DFT results

We ran r2SCAN+rVV10 on the reaction N-H* + Ru(dmpd)2 → N-Ru(dmpd)* + Hdmpd (Ru(dmpd)2 = bis(2,4-dimethylpentadienyl)ruthenium) at a full inhibitor layer of acetylacetone (enol) (bound by Hacac + NH2* → C5H7O2* + NH3; 3.4 per nm²), less one molecule per cell, on a-Si3N4 with 4.3 NH2/nm² and 4.3 NH/nm² (A = 1.16 nm² per cell) (remark: one patch of a glass that a learned potential made; the slab has a lower form) and found that its reacting H···C separation at the transition state is 1.32 Å, its reacting Ru···N separation at the transition state is 3.50 Å, its reacting N···H separation at the transition state is 1.72 Å, its reacting Ru-C distance at the transition state, shortest of 5 is 2.18 Å and its transition-state Ru···C separation, maximum of 5 reacting pairs is 2.30 Å.